Q: What does DFT-r2SCAN give for LaNd5N6 [C2/m]?
A: The electrons per atom (filled shells, La 5d) is 1.5, the band centre from the valence band top (filled shells, La 5d) is -1.62 eV, the electrons per atom (filled shells, La 4f) is 0.2, the band centre from the valence band top (filled shells, La 4f) is -1.16 eV, the electrons per atom (filled shells, Nd 5d) is 1.6 and the band centre from the valence band top (filled shells, Nd 5d) is -1.64 eV.

Q: What does DFT-HSE06 give for the zinc manganese chloride ZnMnCl₆ [P3̄1m, trigonal]?
A: The sizes of the largest moments within atomic spheres (Mn) is 3.18 μB.

Task: estimate the r²SCAN+rVV10 result for the actinium platinum iodide AcPtI [P3̄m1, trigonal].
Answer: volume 34.8 Å³ per atom

Q: What does DFT-r2SCAN give for the Y-Cu-Zn compound Y₃Cu₃Zn [C2/m, monoclinic]?
A: The magnetisation is 0.018 T and the spin polarisation at Fermi level is 1 %.

Q: What does r²SCAN+U give for the thallium silver neptunium oxide Tl₄AgNp₃O₁₂ [Im3̄m, cubic]?
A: The states at the Fermi level is 0.28 per eV per atom.

Q: What does DFT-r2SCAN give for La2Ni3RuSb4 [P-4m2]?
A: The resistivity times mean free path along worst axis is 36.1 ×10⁻¹⁶ Ω m² and the spin polarisation of current is 13 %.

Task: estimate the DFT-r2SCAN result for the lanthanum palladium antimonide LaPd₂Sb₂ [I4/mmm, tetragonal].
Answer: electrons per atom (filled shells, Sb 5s) 1.5, band centre from the Fermi level (filled shells, Sb 5s) -10.24 eV, electrons per atom (filled shells, Sb 5p) 3.4 and band centre from the Fermi level (filled shells, Sb 5p) -3.83 eV

Task: estimate the DFT-r2SCAN result for the palladium copper boride Pd₃Cu₂B [Cmmm, orthorhombic].
Answer: states at the Fermi level per eV per atom of its element (Pd 4d) 0.21, states at the Fermi level per eV per atom of its element (Cu 3d) 0.13 and states at the Fermi level per eV per atom of its element (B 2p) 0.34

Q: What does DFT-r2SCAN give for the 99Ru Mössbauer spectrum of RuAcAsH [P4/nmm, tetragonal]?
A: The isomer shift against Ru metal (Ru) is -0.55 mm/s, the quadrupole coupling (Ru) is 0.04 mm/s, the field gradient Vzz (Ru) is 0.51 ×10²¹ V/m² and the field gradient's asymmetry (Ru) is 0.00.

Q: What does r²SCAN+rVV10 give for C₁₂H₂₄Cl₂CuN₄O₁₈Sr₂ [P1̄, triclinic]?
A: The elastic constant (C24) is 1.0 GPa, the elastic constant (C25) is 0.0 GPa, the elastic constant (C26) is -1.3 GPa, the elastic constant (C34) is -1.5 GPa, the elastic constant (C35) is 0.2 GPa and the elastic constant (C36) is 7.9 GPa.

Q: What does DFT-r2SCAN give for Y3Co8 [Im-3m]?
A: The site moments (Y) is -0.20 μB.

Q: What does DFT-r2SCAN give for Cr2Al3 [P4132]?
A: The quadrupole coupling size (Al) is 8.15 MHz and the highest NQR line (Al) is 2.39 MHz.

Q: What does DFT-HSE06 give for the lithium gallium uranium chloride LiGaUCl₆ [P3̄1c, trigonal]?
A: The sizes of the largest moments within atomic spheres (U) is 1.88 μB.

Task: estimate the DFT-r2SCAN result for the 99Ru Mössbauer spectrum of Ta-Ru-Pt compound Ta₂RuPt [C2/m, monoclinic].
Answer: isomer shift against Ru metal (Ru) -0.01 mm/s, quadrupole coupling (Ru) 0.45 mm/s, field gradient Vzz (Ru) 5.80 ×10²¹ V/m² and field gradient's asymmetry (Ru) 0.22

Q: What does DFT-r2SCAN give for TiTa5Fe6 [Immm]?
A: The states at the Fermi level is 0.61 per eV per atom.

Task: estimate the DFT-r2SCAN result for BiB3S6 [P1].
Answer: mean Bader charge (Bi) 1.33 e, mean Bader charge (B) 1.59 e and mean Bader charge (S) -1.02 e